Simulation summary

4H-SiC, vacancy-Ti pair (V_C–Ti_Si), 4H polytype, charge -1, spin 1/2, on the hexagonal site of C and the quasi-cubic site of Si, about Cs symmetry, nucleus: C with 4 Si at 1.86 to 1.89 Å, 3.61 Å from the atom with the most spin, mean of 2 alike; HSE06; A_iso(¹³C): 6.01 MHz; ¹³C anisotropic hyperfine parameter b (A∥ = a + 2b): 1.74 MHz; site spin magnetisation (Voronoi-cell integration): 0.014 electrons; site-projected net spin of s character (PAW sphere): 0.001 electrons; p-orbital spin population in the atom's PAW sphere: 0.007 electrons